DFT results

Q: What does PBEsol ΔSCF on HSE06 geometries give for a Si atom (bonded to 1 H at 1.51 Å, 3 O at 1.66 to 1.76 Å and 1 N at 1.92 Å; bonded to the added H; 2.0 Å into the amorphous SiO2 from the interface at the Si face (0001) of 4H-SiC) at interstitial H (charge -1; 3.1 Å into the amorphous SiO2 from the interface at the Si face (0001) of 4H-SiC) in a stack of nitrided SiO2 on the (0001) and (000-1) faces of 4H-SiC (remark: atoms' shifts narrowly missed their lab check; one small model of the interface; the frozen core made Si's shifts 12% too large in test molecules; includes this model's interface dipole)?
A: The Si 2p binding energy minus its average over interior sites of the 4H-SiC without the defect is 0.35 eV, the initial-state term of the Si 2p XPS chemical shift, measured from the mean peak position within the 4H-SiC of the defect-free model is -0.51 eV and the final-state term of ΔBE(Si 2p) vs. avg. BE inside defect-free 4H-SiC is 0.86 eV.

Q: What does PBEsol ΔSCF on HSE06 geometries give for a Si atom (bonded to 3 N at 1.75 to 1.79 Å and 1 Si at 2.43 Å; 1.5 Å from the defect's centre; 0.5 Å into the amorphous Si3N4 from the interface) at an O vacancy (charge 0; 0.3 Å into the amorphous Si3N4 from the interface) in a stack of SiO2/Si3N4 (remark: atoms' shifts narrowly missed their lab check; one small model of the interface; the frozen core made Si's shifts 12% too large in test molecules)?
A: The Si 2p core-level shift relative to the same atom in the defect-free structure is -0.55 eV, the Si 2p core-level shift in the initial-state approximation, with respect to the same atom in the absence of the defect is -0.13 eV and the ΔEB^final(Si 2p), screening term only, vs. the same atom without the defect is -0.42 eV.